Simulation summary

compound, system, method, remark, "log10 of the net rate per site in s⁻¹ at 150 °C, ignoring competing reactions", "log10 of the net rate per site in s⁻¹ at 250 °C, ignoring competing reactions", "log10 of the net rate per site in s⁻¹ at 350 °C, ignoring competing reactions"
"methylated amorphous SiO2 (a model of SiOCH), with 2.8 Si-CH3 and 1.4 OH per nm²", "reaction [C4H10O3Si]H* + Ru(EtCp)2 → [C4H10O3Si]Ru(EtCp)* + EtCpH (Ru(EtCp)2 = bis(ethylcyclopentadienyl)ruthenium) at a full inhibitor layer of butyltrihydroxysilane (bound by Si(nBu)(OH)3 → SiC4H11O3* + H*; 2.8 per nm²), less one molecule per cell,, 1.45 nm² cell, gas at 10 Pa", transition-state theory on r2SCAN+rVV10, not checked against measurements; an unconfirmed saddle; one patch of a glass that a learned potential made; the separated products may be too high; the slab may have a lower form; with estimated vibrations, -15.3, -11.6, -9.1